crystal, symmetry, method, electron effective mass m* [m₀]
Ca2LaTaO6 (calcium lanthanum tantalum oxide), Pc, r2SCAN, 1.80